First-principles data

formula	space group	case	theory	remark	principal component of A(¹⁷⁷Hf) with the smallest absolute value [MHz]	¹⁷⁷Hf A-tensor eigenvalue of intermediate magnitude [MHz]	¹⁷⁷Hf HFC principal value A<sub>ii</sub> (greatest in magnitude) [MHz]
monoclinic hafnium(IV) oxide	P2<sub>1</sub>/c	N<sub>O</sub>–F<sub>O</sub> center, charge -1, spin 1/2, on the O site with 4 Hf at a mean 2.20 Å and the O site with 3 Hf at a mean 2.08 Å, about C1 symmetry, nucleus: Hf with 7 O at 2.04 to 2.24 Å, 3.53 Å from the atom with the most spin	hybrid DFT (HSE06)	hardly checked against measurements for such a metal; the orbital term is left out, and may be large; the isotropic part lacks core polarization	10.6	11.5	11.7